rVV10 gives Nb3WTa2 in Amm2 a calculated band gap Eg of 0.00 eV. r²SCAN predicts that ordered Zn0.5Cd0.5GeAs2 in I-4 has a calculated band gap Eg of 0.32 eV. TASK gives ordered In0.2Al0.8Sb in I-4m2 ((001)-plane biaxial strain: -0.8%) a calculated band gap Eg of 1.87 eV. r²SCAN gives ordered Mg1.5Zn0.5Ag in P4/mmm a calculated band gap Eg of 0.00 eV. BLYP gives indium tantalate in Cmmm (shear strain of +4.5% between the [010] and [100] directions) a calculated band gap Eg of 2.19 eV. GGA-PBEsol predicts that Sn2CdBaTe4 in P2/m (with the lattice vectors of BaSrSn2Te4) has a calculated band gap Eg of 0.00 eV. r2SCAN-L gives PtAgNaF6 in P312 a calculated band gap Eg of 1.60 eV. sX-LDA predicts that AgCu3Pt2 in P3m1 has a calculated band gap Eg of 0.00 eV.